At the DFT (r2SCAN) level, KSnIO6 in #149 shows a field gradient Vzz (K) of -1.96 ×10²¹ V/m², a field gradient's asymmetry (K) of 0.00, a quadrupole coupling size (K) of 2.85 MHz, a highest NQR line (K) of 1.43 MHz, a field gradient Vzz (Sn) of 6.98 ×10²¹ V/m² and a field gradient's asymmetry (Sn) of 0.00.

At the DFT (r2SCAN) level, K5Pb24 in I-43m shows a mean Bader basin volume (K) of 22.8 Å³ and a mean Bader basin volume (Pb) of 35.5 Å³.

According to DFT (r2SCAN), Ca2AgAu2Zn in #72 has an elastic constant (C44) of 24.2 GPa, an elastic constant (C55) of 16.3 GPa and an elastic constant (C66) of 25.0 GPa.

At the DFT (r2SCAN) level, HfPd2Pt in #63 shows an absorption of a small sphere in water (400 to 700 nm) of 8.8 μm²/μm³ and an absorption of a small sphere in water (700 to 1350 nm) of 3.3 μm²/μm³.

According to DFT (r2SCAN), CaInSn4 in #65 has an interband ε2 (0.5 eV) of 132, an interband ε2 (0.75 eV) of 75, an interband ε2 (1 eV) of 60, an interband ε2 (1.25 eV) of 63, an interband ε2 (1.5 eV) of 41 and an interband ε2 (2 eV) of 25.

According to DFT (r2SCAN), Ca2Au6Sn3 in #189 has a mean Bader basin volume (Ca) of 15.4 Å³, a mean Bader basin volume (Au) of 26.2 Å³ and a mean Bader basin volume (Sn) of 23.2 Å³.

At the r²SCAN+rVV10 level, CsKLiBi in #160 shows an electron density of states mass of 0.12 m_e, an effective density of conduction states at 300 K of 1.1e+18 per cm³, a distance to the next conduction band of 2.88 eV, a hole mass of 1.4 m_e, a hole density of states mass of 4.7 m_e and an effective density of valence states at 300 K of 2.5e+20 per cm³.

According to r²SCAN+rVV10 shifted to the HSE06 gap, C10H18OS4 in #4 has an onset of direct absorption at 1 per μm of 4.44 eV, a theoretical onset above band gap of 0.15 eV, an onset of direct absorption at 10 per μm of 6.41 eV, a direct absorption at 589 nm of 0.00 per μm and an efficiency of an ideal solar cell 0.5 μm thick by direct absorption of 0.0 %.

According to DFT (r2SCAN), Zr2Cr4Fe3C3 in #15 has a volume of 11.9 Å³/atom.

At the r²SCAN+rVV10 level, C40H28MnN2O6 in #2 shows a nearest neighbours (H–C) of 1.08 Å, a nearest neighbours (C–O) of 1.26 Å, a nearest neighbours (N–C) of 1.34 Å, a nearest neighbours (C–C) of 1.38 Å and a nearest neighbours (Mn–O) of 2.13 Å.

According to r²SCAN+rVV10, Ca2PbSnTe4 in #123 has a mean Bader basin volume (Ca) of 15.1 Å³, a mean Bader basin volume (Pb) of 26.8 Å³, a mean Bader basin volume (Sn) of 25.9 Å³ and a mean Bader basin volume (Te) of 44.6 Å³.

At the DFT (r2SCAN) level, Mg3Ir3Ga2 in #71 shows an electrons per atom (filled shells, Ir 5d) of 8.5, a band centre from the Fermi level (filled shells, Ir 5d) of -2.36 eV, an electrons per atom (filled shells, Ga 4s) of 1.1, a band centre from the Fermi level (filled shells, Ga 4s) of -7.34 eV, an electrons per atom (filled shells, Ga 4p) of 2.4 and a band centre from the Fermi level (filled shells, Ga 4p) of -4.32 eV.

At the r²SCAN+rVV10 level, Tl2MgNpS4 in #10 shows an electron mass (along b) of 2.5 m_e and an electron mass (along a) of 4.0 m_e.

According to DFT (r2SCAN), K2Ni2NpS4 in #12 has a theoretical least direct gap of 0.60 eV and a theoretical band gap with spin-orbit coupling of 0.52 eV.

According to DFT (r2SCAN), ScNiB2 in #62 has a states at the Fermi level of 0.35 per eV per atom.

At the DFT (r2SCAN) level, Ti2Zn3Ga3 in #47 shows a shear modulus of 80.2 GPa, a Young's modulus of 196 GPa, a Poisson ratio of 0.22, a density of 7.06 g/cm³, a hydrostatic bulk modulus of 118 GPa and a universal anisotropy index of 0.01.

According to DFT (r2SCAN), Sr3In2F12 in #127 has a mean electron effective mass of 0.59 m_e.

According to r²SCAN+U shifted to the HSE06 gap, Mg4Mo3O12 in Pnma has a refractive index at long wavelengths of 2.06, an electronic permittivity of 4.23, a refractive index at 589 nm of 2.11, a birefringence at long wavelengths of 0.013, a birefringence at 589 nm of 0.118 and an onset of direct absorption at 1 per μm of 1.73 eV.

According to r²SCAN shifted to the HSE06 gap with spin–orbit coupling, CaBi2(O2)(PO4)2 in Fdd2 has a theoretical onset above band gap of 0.03 eV, an onset of direct absorption at 10 per μm of 3.13 eV, a direct absorption at 589 nm of 0.00 per μm and an efficiency of an ideal solar cell 0.5 μm thick by direct absorption of 8.4 %.

At the r²SCAN+rVV10 level, NaAgHfTe3 in #11 shows a formation energy of -0.82 eV/atom.

According to r²SCAN+U+rVV10 shifted to the HSE06 gap, RbTlMnCl4 in #11 has a refractive index at 589 nm (along b) of 1.80, a refractive index at 589 nm (nearly perpendicular to the bc plane) of 1.81 and a refractive index at 589 nm (at 8° from c) of 1.84.

At the DFT (r2SCAN) level, Ba3SbO6 in #148 shows a magnetisation of 0.066 T and a spin polarisation at Fermi level of -100 %.

According to DFT (r2SCAN), Ca2Ni7GaP3 in #119 has a width of hyperbolic range of 0.18 eV and a mean interband ε2 from 800 to 2500 nm of 33.

According to r²SCAN+U, LiCoRuF6 in #163 has a site moments (Co) of 2.63 μB, a site moments (Ru) of 0.68 μB and a site moments (F) of 0.04 μB.

At the DFT (r2SCAN) level, La4Au3Ga in #25 shows a mean Bader basin volume (La) of 24.5 Å³, a mean Bader basin volume (Au) of 32.1 Å³ and a mean Bader basin volume (Ga) of 28.7 Å³.

At the r²SCAN+U level, NaCuNi2F8 in Cmmm shows a distance to the next valence band of its spin of 0.00 eV.

According to DFT (r2SCAN), Sr4Ga3Ge in Pmm2 has a nearest neighbours (Ga–Ga) of 2.57 Å, a nearest neighbours (Ga–Ge) of 2.67 Å, a nearest neighbours (Sr–Ge) of 3.33 Å and a nearest neighbours (Sr–Ga) of 3.34 Å.

According to r²SCAN+U shifted to the HSE06 gap, Li2Cr(AsO4)(CO3) in #11 has a refractive index at 589 nm (along b) of 1.67, a refractive index at 589 nm (nearly perpendicular to the bc plane) of 1.72 and a refractive index at 589 nm (at 5° from c) of 1.79.

According to DFT (r2SCAN), NiCu3Au4 in Pmmm has an interband ε2 (3 eV) of 7.9 and an interband ε2 (5 eV) of 5.1.

At the r²SCAN+U+rVV10 level, GaCrF3 in P-1 shows a field gradient Vzz (Ga) of -7.43 ×10²¹ V/m², a field gradient's asymmetry (Ga) of 0.14, a quadrupole coupling size (Ga) of 30.7 MHz, a highest NQR line (Ga) of 15.4 MHz, a field gradient Vzz (Cr) of -2.14 ×10²¹ V/m² and a field gradient's asymmetry (Cr) of 0.35.

According to r²SCAN+rVV10, HgS in Pm-3n has a formation energy of -0.07 eV/atom. In experiments on HgS (α (cinnabar), P3121), the formation enthalpy is -58.2 kJ/mol (298 K).

According to r²SCAN+U, Fr2RbCoF6 in #71 has a mean Bader charge (Fr) of 0.94 e, a mean Bader charge (Rb) of 0.90 e, a mean Bader charge (Co) of 1.99 e and a mean Bader charge (F) of -0.79 e.